Computed values

amorphous InGaZnO4 (cooled at 3 K/ps), In atom (bonded to 5 O; 3.69 Å from the defect) at interstitial H (charge +1; as a hydroxyl; nearest metals Zn at 2.5 Å, Zn at 2.6 Å, In at 2.7 Å, Zn at 2.9 Å and Zn at 3.0 Å) | DFT-r2SCAN (remark: such values missed their lab check, which had only other elements; a learned potential made the glass) | quadrupole coupling C_Q of ¹¹⁵In 227 MHz | field-gradient asymmetry η 0.79